First-principles data

the second transition state in the aqueous cleavage of the In-O bond of In(OH)2(H2O)-OZn(OH)(H2O)2 (a cluster model of an oxide of In, Ga, Zn or Sn, such as IGZO or ITO) by HF, 3 further explicit waters, etchant at 1 mol/L, a path on which the metal first binds the new group; at this point: In-O breaks / B3LYP-D4/C-PCM / interatomic distance r(In-O) for the bond to the departing group: 2.984 Å / absolute value of the imaginary frequency: 93 1/cm